zinc-blende AlP in F-43m, interstitial Mg, charge +2 by r²SCAN => on-site IFC of Mg (isotropic) 10.0 eV/Å²
cubic diamond (C), substitutional Mg (MgC), neutral defect with 2 unpaired electrons by HSE (remark: rough, as its spin state depends on the k-points; rough, as a distortion around the defect is nearly unstable) => minimum principal value of the onsite force-constant tensor Φii of the magnesium atom 23.1 eV/Å², Mg self-force constant in the principal direction of intermediate stiffness 23.1 eV/Å², largest eigenvalue of the on-site force-constant matrix of Mg 31.8 eV/Å²